First-principles data

According to HSE, double perovskite Sr2CuTeO6 has a computed band gap of 3.12 eV. At the HSE level, Ac5C2Br9 in P-1 shows a computed band gap of 2.14 eV.